Calculated properties

When the reaction HfCpCl3 → C5H4Cl3Hf* + H* (by C-H scission; HfCpCl3 = trichloro(cyclopentadienyl)hafnium) on clean Mo(110) (supercell area of 1.12 nm²) is calculated with rev-vdW-DF2//r2SCAN+rVV10 (remark: r2SCAN+rVV10 missed its lab check on barriers; a lower path may exist; other bonds change too), the transition-state energy (relative to the separated reactants) is -2.48 eV. We ran rev-vdW-DF2//r2SCAN+rVV10 on the reaction O-H* + MoO2Cl2 → O-MoO2Cl* + HCl at a full inhibitor layer of HCOOH (bound by HCOOH + OH* → CHO2* + H2O; 4.1 per nm²), less one molecule per cell, on amorphous SiO2 with 4.1 OH per nm² (1.45 nm² cell) (remark: not checked against measurements; one patch of a glass that a learned potential made; the slab has a lower form) and found that its transition-state energy (relative to the separated reactants) is 0.44 eV, its activation barrier (from the adsorbed state) is 1.29 eV, its reaction energy (from the separated reactants to the adsorbed products) is -0.03 eV and its reaction energy (from the separated reactants to the separated products) is 0.36 eV. We ran ωB97M-V//r2SCAN+rVV10 on the reaction O-[C3H9Si]* + HfCp2Me2 → O-Hf(C5H5)2Me* + [C3H9Si]Me (HfCp2Me2 = bis(cyclopentadienyl)dimethylhafnium) at a full inhibitor layer of (dimethylamino)trimethylsilane (bound by SiMe3(NMe2) + H* → SiC3H9* + C2H7N; 2.5 per nm²) on a-HfO₂ with a surface OH coverage of 6.7 per nm² (supercell area of 1.19 nm²) (remark: not checked against measurements; from a constrained structure, not a true saddle; one patch of a glass that a learned potential made) and found that its transition-state energy (relative to the separated reactants) is 2.87 eV and its activation barrier (from the adsorbed state) is 3.76 eV. We ran rev-vdW-DF2 on r2SCAN+rVV10 geometries on the reaction B-O + H2 → B-H + H-O of one molecule with one B-O bond in borophosphosilicate glass (Si₂₈B₆P₄O₇₅, B:P:Si = 3:2:14) (lowest among the bonds of this kind examined) (remark: barely checked against measurements; the glass is a bond-switching model; probably about 0.2 eV too low, to judge by coupled cluster on molecules; the attacked bond doesn't fully break) and found that its transition-state energy (relative to the free gas and the empty glass) is 0.87 eV. When the reaction [C5H7O2]* + RuO4 → [C5H7O2]O2RuO2* at a full inhibitor layer of acetylacetone (enol) (bound by Hacac + NH2* → C5H7O2* + NH3; 3.4 per nm²), less one molecule per cell, on amorphous Si₃N₄ with 4.3×10¹⁴ cm⁻² NH₂ and 4.3×10¹⁴ cm⁻² NH (supercell area of 1.16 nm²) is calculated with HSE06-D3(BJ)//r2SCAN+rVV10 (remark: not checked against measurements; an unconfirmed saddle; its edge-sharing tetrahedra may be unusually reactive; one patch of a glass that a learned potential made; the slab has a lower form), the transition-state energy (relative to the separated reactants) is -0.24 eV and the activation barrier (from the adsorbed state) is 0.25 eV. We ran r2SCAN+rVV10 on the reaction Hf(NEtMe)4 → Hf(NEtMe)3* + NEtMe* (Hf(NEtMe)4 = tetrakis(ethylmethylamido)hafnium) at a full inhibitor layer of 3-hexyne (bound by hexyne → C6H9* + ½ H2; 3.4 per nm²), less one molecule per cell, on clean W(110) (supercell area of 1.48 nm²) (remark: not checked against measurements; from a constrained structure, not a true saddle) and found that its transition-state energy (relative to the separated reactants) is 3.68 eV, its activation barrier (from the adsorbed state) is 4.68 eV and its shift of the transition-state energy by the inhibitor (inhibited less uninhibited surface, each at its best site) is 6.95 eV. We ran rev-vdW-DF2//r2SCAN+rVV10 on the reaction O-[C4H12NSi]* + Ru(EtCp)2 → O-Ru(EtCp)* + [C4H12NSi]EtCp* (Ru(EtCp)2 = bis(ethylcyclopentadienyl)ruthenium) at a full inhibitor layer of bis(dimethylamino)dimethylsilane (bound by SiMe2(NMe2)2 + H* → SiC4H12N* + C2H7N; 2.3 per nm²), less one molecule per cell, on hydroxylated monoclinic ZrO2(-111), with 4.5 bridging OH per nm² (1.33 nm² cell) (remark: not checked against measurements; from a constrained structure, not a true saddle) and found that its transition-state energy (relative to the separated reactants) is 5.66 eV and its activation barrier (from the adsorbed state) is 6.66 eV. When the reaction Mo(CO)6 → Mo(CO)5* + CO at a full inhibitor layer of butylamine (bound by BuNH2 + OH* → C4H10N* + H2O; 3.6 per nm²), less one molecule per cell, on amorphous Al2O3 with 7.2 OH per nm² (1.11 nm² cell) is calculated with r2SCAN+rVV10 (remark: not checked against measurements; an unconfirmed saddle; one patch of a glass that a learned potential made; the slab has a lower form), the transition-state energy (relative to the separated reactants) is 0.43 eV and the activation barrier (from the adsorbed state) is 1.10 eV.